compound & symmetry & system & functional & remark & result & lab value \\
\hline
Zr & P63/mmc & neutral Zr vacancy & RPBE on rescaled r2SCAN geometries & not checked against measurements & formation energy E_f 2.04 eV & Zr (β (bcc), Im-3m): vacancy formation energy 1.75 eV \\
fully strained (unrelaxed in-plane) epitaxial Ru layer on Rh(100) & - & 2 atomic layers thick & r2SCAN+rVV10 & - & workfunction 4.92 eV; min. distance, first deposited layer to substrate rhodium atoms 2.71 Å; QTAIM (Bader) charge per atom of the first layer 0.15 e; magnitude of the Hirshfeld spin population N↑ − N↓ per atom in the top layer 0.00 μB; top-layer d-band centroid relative to the Fermi energy -1.49 eV & - \\
non-crystalline In–Ga–Zn oxide with [In]:[Ga]:[Zn] = 3:2:1 & - & O atom (neighbours In at 2.16 Å (which has 5 O), In at 2.17 Å (6 O), In at 2.28 Å (4 O), In at 2.59 Å (5 O); 3.4 Å from the defect) at an O vacancy (charge 0; the missing O was bonded to 2 In and 2 Ga; nearest metals In at 2.1 Å, In at 2.1 Å, Ga at 2.1 Å, Ga at 2.4 Å and In at 3.5 Å) & LAK ΔSCF on r2SCAN geometries & not checked against measurements; a learned potential made the glass & O 1s XPS binding energy shift vs. the mean over O atoms in the defect-free film -1.25 eV & - \\
InGaZnO₄ in a low-density amorphous state at 5.24 g/cm³ & - & Zn atom (bonded to 4 O; to 5 O without the defect; 2.38 Å from the defect) at an O vacancy (charge +2; the missing O was bonded to 1 In, 1 Ga and 2 Zn; nearest metals In at 2.3 Å, Zn at 2.4 Å, Zn at 2.5 Å, Ga at 2.8 Å and Zn at 3.4 Å) & HSE06 on r2SCAN geometries & such values missed their lab check; a learned potential made the glass & ⁶⁷Zn quadrupolar coupling constant C_Q 10.9 MHz & - \\
tetragonal ZrO₂ (P42/nmc) whose cation sites are 6.25% Ga and 6.25% Sc and whose O sites are 3.12% vacant for charge compensation & - & zero external stress, random alloy modelled by one Zr₂₈Ga₂Sc₂O₆₂ SQS & HSE06 hybrid DFT & not checked against measurements & orientationally averaged ε∞ 4.64 & - \\
OH-covered SiO₂ (101) surface (α-cristobalite model) with 4.9 (Si-O)3Si-OH groups per nm² & - & etch step (*O)3SiF + CH2F2(g) → (*O)2SiF2 + *OCH2F (CH2F2 breaking the Si-O back bond), A = 1.63 nm² per surface cell & transition-state theory on RPBE//r2SCAN+rVV10 & r2SCAN+rVV10 missed its lab check on barriers & log10(rate/s⁻¹) per free site, from the gas at 1 Torr and 25 °C -48.6; log10(rate/s⁻¹) per free site, from the gas at 1 Torr and 250 °C -27.1; log10(rate/s⁻¹) per free site, from the gas at 1 Torr and 600 °C -15.4 & - \\
two-atom system of uncharged Na and I in free space & - & lowest state found, E(AB) − E(A) − E(B) & scalar-relativistic Hartree-Fock & not checked against measurements & pair interaction energy at an interatomic distance of 0.2 Å 10348.8 eV; pair interaction energy at an interatomic distance of 0.25 Å 6385.0 eV; pair interaction energy at an interatomic distance of 0.3 Å 4247.3 eV; pair interaction energy at an interatomic distance of 0.35 Å 2968.9 eV; pair interaction energy at an interatomic distance of 0.4 Å 2111.7 eV; pair interaction energy at an interatomic distance of 0.45 Å 1526.9 eV & - \\
reactant complex of the gas-phase abstraction Ir(EtCp)(chd) + H → Ir(cyclo[CH2CHCHCHCHCH])(EtCp) + H2 & - & doublet; chd: 1,3-cyclohexadiene & PBE0-D3(BJ)//ωB97X-D3(BJ) & not checked against measurements & ΔH(298 K) relative to separated reactants -104.6 kJ mol⁻¹ & - \\